Computed values

[r2SCAN] Zr6CN3 (R3): mean atomic volume = 15 Å3/atom
[r2SCAN] Sc3Au2Zn4 (C2/m): mean atomic volume = 18 Å3/atom
[r2SCAN] CaAg4Al8Si (P4mm): mean atomic volume = 19 Å3/atom
[r2SCAN+rVV10] LiAg2YBr6 (R-3): mean atomic volume = 27 Å3/atom
[r2SCAN] CmAg5 (F-43m): mean atomic volume = 20 Å3/atom
[r2SCAN] YFeAl2 (Cmcm): mean atomic volume = 18 Å3/atom
[r2SCAN] Sc4Ni2GaGe4 (C2/m): mean atomic volume = 17 Å3/atom
[r2SCAN] Cs2Zn2Si8O19 (C2): mean atomic volume = 14 Å3/atom
[r2SCAN] Y2RuPd (P4/mmm): mean atomic volume = 20 Å3/atom
[r2SCAN] Ni2CoSi (P4/mmm): mean atomic volume = 10 Å3/atom
[r2SCAN] SrLa2Ga4 (Immm): mean atomic volume = 27 Å3/atom
[r2SCAN] PdAuZn2 (Fm-3m): mean atomic volume = 15 Å3/atom
[r2SCAN+rVV10] LiCd2InSe4 (Cm): mean atomic volume = 27 Å3/atom
[r2SCAN] Ni9CuGa2 (P4/mmm): mean atomic volume = 11 Å3/atom
[r2SCAN] Cr3NbS8 (R-3m): mean atomic volume = 19 Å3/atom
[r2SCAN] Li2IrPdN (P4/mmm): mean atomic volume = 12 Å3/atom
[r2SCAN+rVV10] CaBi3S6 (P2_1/m): mean atomic volume = 25 Å3/atom
[r2SCAN+U] Ba2SrNpO6 (P2_1/c): mean atomic volume = 17 Å3/atom
[r2SCAN+rVV10] Rb4Cu2SbP (Amm2): mean atomic volume = 32 Å3/atom
[r2SCAN] Nb5VPt2 (P-4m2): mean atomic volume = 17 Å3/atom
[r2SCAN] Y2MgMnC (P4/mmm): mean atomic volume = 20 Å3/atom
[r2SCAN] Nb6MoRu3 (P2_1/m): mean atomic volume = 16 Å3/atom
[r2SCAN+rVV10] Pd3VTe4 (P-43m): mean atomic volume = 26 Å3/atom
[r2SCAN] Ca4NiCu3 (Pmm2): mean atomic volume = 23 Å3/atom